DFT results

When the reaction OH* + Hthd → thd* + H2O (Hthd = 2,2,6,6-tetramethyl-3,5-heptanedione (enol)) on a-SiO2 with a surface OH coverage of 4.1 per nm² (A = 1.45 nm² per cell) is calculated with r2SCAN+rVV10 (remark: this method missed its lab check on barriers; one patch of a glass that a learned potential made; the slab has a lower form), the E_TS − E_IS, with the adsorbed state as initial state (IS) is 1.20 eV and the TS energy relative to separated reactants is -0.06 eV.